Sc4PdCu2Ga (#166), neutral gallium on the scandium site (8-fold site), 32-atom cell
functional: DFT-r2SCAN
mean outward NN displacement Δr around the defect: -0.071 Å
maximum atomic displacement in the host lattice: 0.303 Å

Pd6CuBi (#123), neutral palladium vacancy (next to 4 Cu and 8 Pd), 32-atom cell
functional: DFT-r2SCAN
mean outward NN displacement Δr around the defect: -0.060 Å
maximum atomic displacement in the host lattice: 0.120 Å

CaZn2Al2 (#139), neutral calcium vacancy, 25-atom cell
functional: DFT-r2SCAN
mean outward NN displacement Δr around the defect: -0.015 Å
maximum atomic displacement in the host lattice: 0.038 Å

Tl2PbHfSe4 (#15), neutral thallium on the lead site, 32-atom cell
functional: DFT-r2SCAN
mean outward NN displacement Δr around the defect: 0.025 Å
maximum atomic displacement in the host lattice: 0.049 Å

SrCaIr2Si2 (#99), neutral calcium vacancy, 24-atom cell
functional: DFT-r2SCAN
mean outward NN displacement Δr around the defect: -0.011 Å
maximum atomic displacement in the host lattice: 0.025 Å

MgTiCu4 (#123), neutral titanium on the magnesium site, 24-atom cell
functional: DFT-r2SCAN
mean outward NN displacement Δr around the defect: -0.031 Å
maximum atomic displacement in the host lattice: 0.052 Å

TiTaCo3Cu (R3m), neutral Ti vacancy, 24-atom cell
functional: DFT-r2SCAN
mean outward NN displacement Δr around the defect: -0.045 Å
maximum atomic displacement in the host lattice: 0.411 Å

Pb6SnS7 (#71), neutral tin on the lead site (site 3 of 3), 28-atom cell
functional: DFT-r2SCAN
mean outward NN displacement Δr around the defect: -0.043 Å
maximum atomic displacement in the host lattice: 0.057 Å